First-principles data

We ran PBEsol on Si: silicon with 1 B and 2 Sb added, and 2 Si removed, structure 87efaa and found that its net change in energy since the start is -0.25 eV.